Compound  Space group  Method  Remark  Energy of mixing from Bi6Se4S2Te3 and Sb6Se4S2Te3 in the P-1 structure [meV/atom]
Bi4Sb2Se4S2Te3  P-1  r2SCAN-L  doubtful: it includes the strain energy of another functional's geometry  -1.959
Bi3Sb3Se4S2Te3  P1  r2SCAN-L  doubtful: it includes the strain energy of another functional's geometry  -0.300